Ba1 O6 Ru2 Sr1 (Imm2), +1.5% [001] uniaxial strain, lateral dimensions fixed by MS-PBEl → calculated band gap 0.0 eV
Sb2 Se1 Tl1 (P-1) by HSE12s → calculated band gap 0.0 eV